single Zn adatom on clean NiSi(010) (Pnma setting with b as the shortest axis)
functional: transition-state theory on RPBE with r2SCAN+rVV10's prefactor
remark: the same calculation in r2SCAN+rVV10 missed its lab check on barriers; probably depends on the cell's size; the thin slab distorts; the surface is metastable, as it has a lower form
surface-diffusion hop rate per path, lowest-barrier direction, 25 °C: 7.3e+07 s⁻¹
surface-diffusion hop rate per path, lowest-barrier direction, 100 °C: 5.9e+08 s⁻¹
surface-diffusion hop rate per path, lowest-barrier direction, 250 °C: 6.3e+09 s⁻¹
surface-diffusion hop rate per path, lowest-barrier direction, 400 °C: 2.4e+10 s⁻¹

adsorbed P monomer on ML 1T-SnS₂
functional: transition-state theory on PBEsol with r2SCAN+rVV10's prefactor
remark: the same calculation in r2SCAN+rVV10 missed its lab check on barriers
surface-diffusion hop rate per path, lowest-barrier direction, 25 °C: 7100 s⁻¹
surface-diffusion hop rate per path, lowest-barrier direction, 100 °C: 490000 s⁻¹
surface-diffusion hop rate per path, lowest-barrier direction, 250 °C: 6.2e+07 s⁻¹
surface-diffusion hop rate per path, lowest-barrier direction, 400 °C: 9.1e+08 s⁻¹

single Co adatom on Mo(110) with Ti in a quarter of its top layer
functional: transition-state theory on PBEsol with r2SCAN+rVV10's prefactor
remark: not checked against measurements; functionals disagree on its spin; the added element's arrangement is assumed
surface-diffusion hop rate per path, lowest-barrier direction, 25 °C: 5.1 s⁻¹
surface-diffusion hop rate per path, lowest-barrier direction, 100 °C: 1100 s⁻¹
surface-diffusion hop rate per path, lowest-barrier direction, 250 °C: 550000 s⁻¹
surface-diffusion hop rate per path, lowest-barrier direction, 400 °C: 1.7e+07 s⁻¹

single Mg adatom on uncoated InP(110)
functional: transition-state theory on rev-vdW-DF2 with r2SCAN+rVV10's prefactor
remark: the same calculation in r2SCAN+rVV10 missed its lab check on barriers; the adatom is metastable, as it's lower once it enters or rearranges the surface; the prefactor is assumed, and may be tenfold off
surface-diffusion hop rate per path, lowest-barrier direction, 25 °C: 28 s⁻¹
surface-diffusion hop rate per path, lowest-barrier direction, 100 °C: 5500 s⁻¹
surface-diffusion hop rate per path, lowest-barrier direction, 250 °C: 2.2e+06 s⁻¹
surface-diffusion hop rate per path, lowest-barrier direction, 400 °C: 6.2e+07 s⁻¹